First-principles data

DFT (r2SCAN) predicts that Si2GeO6 [C222] (remark: doubtful: the cell and its end members may not have kept one structure) has a mixing enthalpy with respect to P6222 SiO<sub>2</sub> and P6222 GeO<sub>2</sub> of 3.122 meV per atom.